{"compound": "otherwise clean Si(001)-2×1, with its top layer of Ge", "system": "reaction SiCl3* → SiCl2* + Cl* (decomposition of an adsorbed fragment; the group's Cl moves to a surface Ge atom that is two bonds from its site, and its Si atom bonds to a surface Ge atom that is two bonds from its site) at the two atoms of one dimer (Ge-SiCl3 and Ge-Cl), 2.36 nm² cell", "method": "transition-state theory on RPBE//r2SCAN+rVV10", "remark": "r2SCAN+rVV10 missed its lab check on barriers; a state with two lone dangling bonds may have a lower, spin-polarized form", "log10[k(400 °C)/s⁻¹]": 3.7, "log10[k(600 °C)/s⁻¹]": 5.9, "log10[k(800 °C)/s⁻¹]": 7.2, "log10[k(1000 °C)/s⁻¹]": 8.2}
{"compound": "a-HfO2 (6.7 OH/nm²)", "system": "reaction O-H* + HfI4 → O-HfI3* + HI at a full inhibitor layer of acetylacetone (enol) (bound by Hacac + OH* → C5H7O2* + H2O; 3.3 per nm²), less one molecule per cell,, supercell area of 1.19 nm²", "method": "rev-vdW-DF2//r2SCAN+rVV10", "remark": "not checked against measurements; one patch of a glass that a learned potential made; the separated products may be too high", "overall energy change of reaction from isolated reactants to isolated products [eV]": -0.96}
{"compound": "decomposition of adsorbed cyclic CH(SiCl)CHCHCHCH to adsorbed cyclopentadienyl and adsorbed SiCl on the silicon-terminated (011) surface of RhSi in the MnP structure (axes ordered b < a < c)", "method": "rev-vdW-DF2", "Si-C separation at the saddle point for the dissociating bond [Å]": 2.39, "ν_imag of the transition state (magnitude, slab frozen) [cm-1]": 81, "net adsorbate charge at the transition state from Bader analysis [e]": -0.62, "zero-point vibrational energy correction to the forward reaction barrier [eV]": -0.05}
{"compound": "TiN(111) with a complete O monolayer at the would-be N positions and 1/3 ML of H bound to O", "system": "C atom (in C7H18NSi, which has no bond to the surface; bonded to 3 H and Si; C-Si 1.87 Å) of reacted trimethyl(pyrrolidino)silane (turned into C7H18NSi (with H from the slab, with no bond to the surface)), adsorbed at a surface density of 1.08 × 10¹⁴ per cm²", "method": "r2SCAN on r2SCAN+rVV10 geometries", "remark": "an idealized termination; other products may be lower; a charge-transfer final state, so the main line may lie higher", "C Bader charge (core-hole state, incl. hole charge) [e]": -1.53, "screening electrons gained by the adsorbate with the core hole (Bader count, which overstates charge transfer)": 0.84}
{"compound": "O vacancy near the amorphous HfO2/amorphous InGaZn4O7 interface", "system": "site with 2 Hf and 1 Zn neighbors in amorphous HfO2, 0.2 Å away from interface 1, electron chemical potential at the a-InGaZn4O7 VBM, with respect to O2 molecules", "method": "HSE", "remark": "one site in one model; not checked against measurements", "formation energy (q = 0) [eV]": 5.74}
{"compound": "an O vacancy with added F near the interface of amorphous SiO2 on amorphous InGaZnO4 (model 2)", "system": "0.5 Å into the amorphous InGaZnO4 from interface 1", "method": "r²SCAN", "remark": "one site in one model; includes a wider rearrangement of the stack; not checked against measurements", "E_bind of F (isolated-atom reference, positive = stable against loss of the atom), same charge +1 with and without the atom [eV]": 6.45}
{"compound": "interstitial B at the coincidence interface of C54 TiSi2(001) with Ta-terminated WC-type TaN(0001)", "system": "solute density one per 1.38 nm², 7:19 coincidence cell, 4.2° rotation, TaN strained by -1.2% and -1.8%, cell setting with a shortest and c longest", "method": "GGA-PBEsol", "remark": "the same calculation in r2SCAN missed its lab check; an idealized interface, with no sites tried inside the TaN; the conductor would break within itself first", "change in Griffith work of interfacial separation per solute atom (Rice-Wang, negative if embrittling), solute on the TiSi2 fracture surface [eV]": 0.19}
{"compound": "a-SiO2 (4.1 OH/nm²)", "system": "etch step (*O)3SiF + CF4(g) → (*O)2SiF2 + *OCF3 (CF4 breaking the Si-O back bond), Si center, neighbors before reaction F (1.56 Å), O (1.61 Å), O (1.62 Å) and O (1.63 Å), scission of the 1.63 Å bond, 1.45 nm² cell", "method": "r2SCAN+rVV10", "remark": "one patch of a glass that a learned potential made; one site of one small amorphous model; the surface is metastable, as it has a lower form", "highest occupied orbital energy of the initial slab on the absolute vacuum scale [eV]": -8.03, "E_LUMO − E_vac of the slab before reaction [eV]": -1.87, "dipole change Δμ per cell along the outward surface normal (TS minus starting surface) [e Å]": -0.37}
{"compound": "cyclo[C(CHCH)CHCHCHCHCH] adsorbed on Mo(110)", "method": "rev-vdW-DF2", "remark": "this method missed its lab check", "E_f (vs. CH4(g), H2(g)) [eV]": 5.28}
{"compound": "hydroxylated alpha-phase Al2O3 (0001) with 15.3 × 10¹⁴ bridging OH groups per cm²", "system": "surface Al atom (bonded to 5 O; 1.3 Å below the adsorbate-free surface's top heavy atom) beside intact adsorbed SnBr4, adsorbed at a surface density of 0.73 × 10¹⁴ per cm²", "method": "HSE06 ΔSCF on r2SCAN+rVV10 geometries", "remark": "its lab check passed, but had no case like this; its calibration, in a metal, may not carry over; a bond of the surface opens", "Al 2p3/2 XPS peak position on a binding-energy scale zeroed at the adsorbate-free surface's vacuum level and calibrated with one measured line [eV]": 77.93}
{"compound": "Cl/Al3Zr(111) (L1_2, 1 adatom/cell)", "system": "in-plane cell area 116 Å²", "method": "r²SCAN", "mean Al-Cl nearest-neighbour distance for bonds between added atoms and the substrate [Å]": 2.54, "mean Zr-Cl nearest-neighbour distance for bonds between added atoms and the substrate [Å]": 2.70}
{"compound": "a-InGaZnO4 model prepared by cooling at 3 K/ps", "system": "O atom (bonded to 3 In and 1 Ga; 3.09 Å from the defect) at an O vacancy (charge +2; the missing O was bonded to 1 In and 2 Ga; nearest metals Ga at 2.4 Å, Zn at 2.7 Å, Ga at 2.7 Å, In at 2.8 Å and Zn at 2.8 Å)", "method": "r²SCAN", "remark": "not checked against measurements; a learned potential made the glass; without the cell's charged background, about 0.2 eV higher per unit of positive charge; with the core hole its sign may differ", "initial-state O 1s core-level shift (CLS) from the mean O binding energy in the defect-free film [eV]": 0.87, "initial-state O 1s core-level binding energy shift relative to the same atom in the defect-free structure [eV]": 0.00}
{"compound": "electron-impact fragmentation of PbCl4 gas into the cation PbCl3⁺ and the atomic anion Cl⁻", "method": "B2GP-PLYP-D3(BJ)//ωB97X-D3(BJ)", "remark": "not checked against measurements", "0 K thermochemical threshold energy [eV]": 8.23}
{"compound": "gaseous Co(acac)", "system": "name: (acetylacetonato)cobalt", "method": "ωB97M-V//ωB97X-D3(BJ)", "remark": "not checked against measurements", "IP_vert [eV]": 6.76, "IP_ad [eV]": 6.58, "electron affinity (vertical) [eV]": 0.12, "electron affinity (adiabatic) [eV]": 0.34}
{"compound": "gaseous Si(CH2SiMe3)F3", "system": "name: trifluoro(trimethylsilylmethyl)silane", "method": "ωB97M-V without VV10//ωB97X-D3(BJ)", "dipole moment [D]": 2.89}
{"compound": "Zn2Ca", "space_group": "No. 194", "system": "crystal structure from r2SCAN", "method": "HSE", "a-axis ρ₀λ figure of merit in the constant-mean-free-path approximation [×10⁻¹⁶ Ω m²]": 15.4, "ρ₀λ product along c (constant mean free path approximation) [×10⁻¹⁶ Ω m²]": 13.7, "ρ·λ (constant-MFP model, with ρ taken as 3/Tr σ) [×10⁻¹⁶ Ω m²]": 14.8}